r2SCAN+U run on FeCoRbF₇ (space group #7) finished: largest atomic moment = 4.02 μB, magnetisation = 0.00 T, lead of parallel spins over the best other order = -110 meV per magnetic atom